r²SCAN gives the Mössbauer hyperfine parameters of 119Sn in Ni3SnSb5 [P2/m, no. 10] an isomer shift against CaSnO3 or SnO2 (Sn) of 2.24 mm/s, a quadrupole splitting (Sn) of 0.86 mm/s, a field gradient Vzz (Sn) of -9.82 ×10²¹ V/m² and a field gradient's asymmetry (Sn) of 0.61.
r²SCAN predicts that the Mössbauer hyperfine parameters of 119Sn in La3IrSn3Ge2 [P-62m, no. 189] has an isomer shift against CaSnO3 or SnO2 (Sn) of 2.05 mm/s, a quadrupole splitting (Sn) of 1.04 mm/s, a field gradient Vzz (Sn) of -12.5 ×10²¹ V/m² and a field gradient's asymmetry (Sn) of 0.25.
r²SCAN predicts that the Mössbauer hyperfine parameters of 119Sn in In12Sn6Bi [R-3m, no. 166] has an isomer shift against CaSnO3 or SnO2 (Sn) of 2.69 mm/s, a quadrupole splitting (Sn) of 0.34 mm/s, a field gradient Vzz (Sn) of -3.66 ×10²¹ V/m² and a field gradient's asymmetry (Sn) of 0.93.
r²SCAN+rVV10 predicts that the Mössbauer hyperfine parameters of 119Sn in Ca2SnBi6 [C2/m, no. 12] has an isomer shift against CaSnO3 or SnO2 (Sn) of 2.67 mm/s, a quadrupole splitting (Sn) of -1.45 mm/s, a field gradient Vzz (Sn) of 15.4 ×10²¹ V/m² and a field gradient's asymmetry (Sn) of 0.95.